Computed values

According to HSE06 hybrid DFT, EuMg5 (F-43m, No. 216) has a net magnetization of 1.19 μ_B/atom.
At the MS0 level, Ag2Sb2MnSe6 (C2/m) (on the lattice of Ag2Sb2MnS6) shows a net magnetization of 0.38 μ_B/atom.
At the HSE06 hybrid DFT level, CoNiAgAl3 (P4mm, No. 99) shows a net magnetization of 0.14 μ_B/atom.
At the HSE06 hybrid DFT level, Mn4Co8ZnIn3 (Pm-3m, No. 221) (ε_biax = -1% in the (110) plane) shows a net magnetization of 1.74 μ_B/atom.
According to DFT (PBEsol), MnFe14Al (Cmmm, No. 65) ([001] axis strained uniaxially by +0.5%) has a net magnetization of 1.89 μ_B/atom.
At the mTASK level, TiFe5 (F-43m, No. 216) (remark: doubtful) shows a net magnetization of 1.99 μ_B/atom.
According to HSE06 hybrid DFT, Co2Cu2Ni (P-1, No. 2) (P-1 chemical order, 61% hetero-pairs) has a net magnetization of 0.94 μ_B/atom.
At the r2SCAN meta-GGA level, Co3Al2 (R-3m, No. 166) (+1.6% [0001] uniaxial strain, lateral dimensions fixed) shows a net magnetization of 0.69 μ_B/atom.
At the HSE06 hybrid DFT level, Zr2VTe4 (P-1, No. 2) shows a net magnetization of 0.00 μ_B/atom.
According to GAM, NbNi4Co (F-43m) has a net magnetization of 0.36 μ_B/atom.
At the rev-vdW-DF2 level, CrSCl (Pmmn) (+0.5% biaxial strain in the (001) plane) shows a net magnetization of 1.00 μ_B/atom.
According to r2SCAN+rVV10, Cr2PdTe6 (P-31m, No. 162) has a net magnetization of 0.60 μ_B/atom.